According to rev-vdW-DF2, CCHCCHC adsorbed on the Ru (10-11) facet has a nearest-neighbour C_ads–Ru_surf distance of 2.04 Å, a maximum C-C bond length within the adsorbate of 1.48 Å and a C–H bond distance in the adsorbate of 1.10 Å.
According to rev-vdW-DF2, CH3CHCCCH2 adsorbed on Ru/Si-terminated CsCl-type RuSi(110) has a nearest-neighbour C_ads–Ru_surf distance of 2.28 Å, a nearest-neighbour C_ads–Si_surf distance of 1.88 Å and a maximum C-C bond length within the adsorbate of 1.50 Å.